When an O atom (bonded to H and C) of intact adsorbed HCOOH on clean (0001) face of Al2O3 in the alpha phase (adsorbed at a surface density of 0.73 × 10¹⁴ per cm²) is calculated with r2SCAN ΔSCF on r2SCAN+rVV10 geometries (remark: at best metastable, as a reacted form is lower), the O 1s CLS in the initial-state approximation, relative to the substrate peak is 4.68 eV.
When a surface O atom (bonded to O and 2 Ga; 2.4 Å below the adsorbate-free surface's top heavy atom; one of 2 alike) beside reacted XeF2 (split into Xe (on Zn) and 2 × F (on Ga)) on pristine surface of amorphous InGaZnO4 (adsorbed at a surface density of 0.86 × 10¹⁴ per cm²) is calculated with r2SCAN ΔSCF on r2SCAN+rVV10 geometries (remark: its lab check passed, but had no case like this; one small patch, and a learned potential made the glass; other products may be lower), the O 1s CLS in the initial-state approximation, relative to the substrate peak is 1.93 eV.
We ran PBEsol ΔSCF on HSE06 geometries on an O atom (bonded to 2 Si at 1.62 to 1.68 Å with an angle of 117°; 3.1 Å from the defect's centre; 0.4 Å into the amorphous SiO2 from the interface) at a Ge dangling bond (backed by two Si and one Ge) (charge 0; spin moment 1 μB; 1.4 Å into the Si0.5Ge0.5 from the interface) in a stack of SiO2/relaxed Si0.5Ge0.5(001) (remark: atoms' shifts narrowly missed their lab check; one small model of the interface; the alloy is an ordered stand-in) and found that its initial-state term of ΔEB(O 1s) relative to the same atom in the defect-free model is 0.00 eV and its final-state contribution to the O 1s core-level shift relative to the same atom without the defect is -0.04 eV.
We ran r2SCAN ΔSCF on r2SCAN+rVV10 geometries on an O atom (in CO2; bonded to C) of reacted CO2 (turned into C2H3O2 (with CH3 from the slab, on Si)) on Si(111) with CH3 chemisorbed on all top-layer Si atoms, one per atom (adsorbed at a surface density of 0.87 × 10¹⁴ per cm²) (remark: not checked against measurements; other products may be lower) and found that its O 1s CLS in the initial-state approximation, relative to O bonded to C in isolated CO2 molecules is -2.65 eV.